First-principles data

When H at an interstitial site near the interface between the WSe$_2$ monolayer and its amorphous Al$_2$O$_3$ overlayer (0.4 Å into the monolayer WSe2 from interface 2, bonded to 1 O at charge +1, bonded to 1 Al at charge -1) is calculated with HISS (remark: one site in one model; includes a wider rearrangement of the stack; not converged with the cell's size; its depth differs with its charge; the same calculation in HSE06 missed its lab check), the defect level (+1/-1) above the valence band edge of monolayer WSe$_2$ is 1.69 eV. We ran TASK on V_Se near the h-BN/1L-WSe$_2$ interface (1.6 Å into the monolayer WSe2 from interface 1) (remark: one site in one model; includes a wider rearrangement of the stack; the same calculation in HSE06 missed its lab check) and found that its defect level (0/-1) above the valence band edge of monolayer WSe$_2$ is 1.14 eV.